DFT results

## RbAu (space group Pm-3m)
r²SCAN shifted to the HSE06 gap+SOC results
direct-transition absorption coefficient α(589 nm): 12 per μm
theoretical maximum power conversion efficiency of a 0.5 μm thick solar cell from direct absorption: 1.3 %

## KHgAsSe3 (space group P21/m)
r²SCAN+rVV10 results
formation energy: -0.51 eV atom⁻¹

## La8RuAg2C (space group P-1)
DFT (r2SCAN) results
volume per atom: 30.8 Å^3/atom

## Fe3Rh4Zn (space group R-3m)
DFT (r2SCAN) results
avg. Bader charge (Fe): 0.71 e
avg. Bader charge (Rh): -0.63 e
avg. Bader charge (Zn): 0.39 e